Computed values

Formula	Space group	System	Method	Result
tetragonal Mg8Ga16Si7CAs32	I-42m, No. 121	-	r2SCANh	theoretical band gap with SOC 1.51 eV; ρ 4.49 g cm⁻³; energy relative to the most stable decomposition products 70 meV atom⁻¹
rhombohedral Ba2PI	R-3m, No. 166	temperature: 300, carriers: electrons, doping: 19	r2SCAN's bands with HSE06's correction to the gap (with spin-orbit coupling)	theoretical band gap with SOC 1.95 eV
HgZn26O27	F-43m	-	DFT-HSE06	theoretical band gap with SOC 2.09 eV; ρ 5.92 g cm⁻³; energy relative to the most stable decomposition products 25 meV atom⁻¹
monoclinic Ga3Nb12AsO36	Cm, No. 8	-	r2SCANh	theoretical band gap with SOC 3.42 eV; ρ 5.12 g cm⁻³; energy relative to the most stable decomposition products 101 meV atom⁻¹